Simulation summary

In1 N3 Y2 (#164) was studied in LDA (remark: doubtful: it includes the strain energy of another functional's geometry), where its E_f equals -1.46 eV atom⁻¹.
Within LAK, Co2 Ni1 Pt1 Si8 (#12) (remark: doubtful: it includes the strain energy of another functional's geometry) is found to have an E_f of -0.24 eV atom⁻¹.
Within GGA-PBEsol, TaCo4Al (P-3m1) (spins ferromagnetic) is found to have an E_f of -0.27 eV atom⁻¹.
Within rSCAN, Al2 C1 S1 (#156) is found to have an E_f of -0.63 eV atom⁻¹.
Bi1 Ga4 Sb3 (#38) was studied in PBE+D3(BJ) (remark: doubtful: it includes the strain energy of another functional's geometry), where its E_f equals -0.05 eV atom⁻¹.
In1 O7 Sc1 Si2 (#5) was studied in SevenNet-0 (machine-learned potential), where its E_f equals -2.74 eV atom⁻¹.
Within LDA, alpha-quartz GeO2 (P3221) is found to have an E_f of -1.94 eV atom⁻¹. Experimentally, it has a formation enthalpy of -132.6 kcal/mol (hexagonal).
Ge1 Li2 Pb1 S4 (#82) was studied in r²SCAN (remark: doubtful: it includes the strain energy of another functional's geometry), where its E_f equals -0.87 eV atom⁻¹.